AlMe2Cl adsorbed on bare Si(111), with adatoms and rest atoms (2×2), molecular adsorption, coverage 0.65 nm⁻²
functional: RPBE-D3//r²SCAN+rVV10
remark: the same calculation in r2SCAN+rVV10 missed its lab check; partly dissociated, with a bond stretched by over 18%; at best metastable, as a reacted form is lower in r2SCAN+rVV10
adsorption energy relative to ½ [AlMe2Cl]2: -0.74 eV

AlMe3 adsorbed on bare α-MoO3(010), molecular adsorption, coverage 0.77 nm⁻²
functional: HSE06-D3//r²SCAN+rVV10
remark: not checked against measurements; the gap nearly closes, so it's sensitive to the cell and method; at best metastable, as a reacted form is lower in r2SCAN+rVV10
adsorption energy relative to ½ Al2Me6: -0.15 eV

atomic O on the ferromagnetic Co(0001) surface, most favorable site, 2.1 O atoms nm⁻²
functional: BEEF-vdW on rescaled rev-vdW-DF2 geometries
remark: the same calculation in rev-vdW-DF2 missed its lab check on pure metals
E_ads(O) vs. H₂O(g) − H₂(g) (exothermic if < 0): -0.18 eV

one HF on free-standing 1L h-BN with a ring hexavacancy (6 edge atoms, one H each)
functional: rev-vdW-DF2 on r²SCAN+rVV10 geometries
remark: r2SCAN+rVV10 missed its lab check on the few such cases measured
E_ads (physisorption, negative = bound): -0.280 eV

AlCl₃ on Si-CH₃-terminated α-cristobalite SiO₂(101) (4.9 Si-CH₃ per nm²), molecular adsorption, coverage 0.61 nm⁻²
functional: RPBE-D3//r²SCAN+rVV10
remark: not checked against measurements
adsorption energy referenced to half a gas-phase Al₂Cl₆ molecule: -0.03 eV

adsorbed AlCl₃ on 4H-SiC(0001):OH with every surface Si site bearing one OH, molecular adsorption, coverage 1.02 nm⁻²
functional: r²SCAN+rVV10
remark: not checked against measurements; an idealized termination
adsorption energy referenced to half a gas-phase Al₂Cl₆ molecule: -1.05 eV

AlMe2Cl adsorbed on Ge(100)-(2×1), with one OH and one H on each dimer, and every OH on the same side of the row, molecular adsorption, coverage 0.78 nm⁻²
functional: r²SCAN+rVV10
remark: not checked against measurements
adsorption energy relative to ½ [AlMe2Cl]2: -1.20 eV

AlMe2Cl adsorbed on diamond(111), with one H on each top C atom, molecular adsorption, coverage 1.14 nm⁻²
functional: HSE06-D3//r²SCAN+rVV10
remark: not checked against measurements
adsorption energy relative to ½ [AlMe2Cl]2: 0.20 eV

atomic P on the Al-terminated γ-TiAl(110) surface, indices of the four-atom cell, 1.5 P atoms/nm², most stable site
functional: rev-vdW-DF2
remark: this method missed its lab check on pure metals
P adsorbate formation energy relative to PH₃(g) less 3/2 H₂(g) (negative means exothermic): -1.51 eV

AlCl3 adsorbed on hydroxylated α-Al2O3(1-102), with 4.1 terminal OH and 4.1 bridging OH per nm², coverage 0.82 per nm², intact
functional: rev-vdW-DF2//r²SCAN+rVV10
remark: not checked against measurements; partly dissociated, with a bond stretched by over 18%; a bond of the surface opens
adsorption energy referenced to half a gas-phase Al₂Cl₆ molecule: -2.36 eV

AlMe2Cl adsorbed on fluorinated hexagonal La2O3(0001), with 15.0 F per nm², coverage 0.83 per nm², intact
functional: ωB97M-V//r²SCAN+rVV10
remark: not checked against measurements; one of several forms of this termination; the surface is metastable, as it has a lower form
adsorption energy relative to ½ [AlMe2Cl]2: -1.06 eV

bare GaAs(001)-c(4×4)α, reaction As2(g) → As2* (adsorption of a growth species), cell cross-section 1.28 nm² parallel to the surface
functional: r²SCAN+rVV10
remark: not checked against measurements
adsorption energy E_ads (negative if bound): -1.26 eV

nitrogen atom adsorbed on the (100) surface of copper, most favorable site, 1.7 N atoms nm⁻²
functional: RPBE on rescaled rev-vdW-DF2 geometries
remark: the same calculation in rev-vdW-DF2 missed its lab check on pure metals
N adsorbate formation energy relative to NH₃(g) less 3/2 H₂(g) (negative means exothermic): 1.78 eV

one Ar atom on free-standing monolayer h-BN with a divacancy
functional: RPBE-D3(0) on r²SCAN+rVV10 geometries
remark: r2SCAN+rVV10 missed its lab check on the few such cases measured
E_ads (physisorption, negative = bound): -0.074 eV

AlMe3 adsorbed on InP(100)-(2×2), ending in P dimers with one H each, molecular adsorption, coverage 0.72 nm⁻²
functional: rev-vdW-DF2//r²SCAN+rVV10
remark: not checked against measurements; at best metastable, as a reacted form is lower in r2SCAN+rVV10
adsorption energy relative to ½ Al2Me6: -0.53 eV

atomic N adsorbate on the Si-terminated TaSi₂ (101̄2) facet, most favorable site, 1.0 N atoms nm⁻²
functional: RPBE on rescaled rev-vdW-DF2 geometries
remark: the same calculation in rev-vdW-DF2 missed its lab check on pure metals
N adsorbate formation energy relative to NH₃(g) less 3/2 H₂(g) (negative means exothermic): -0.10 eV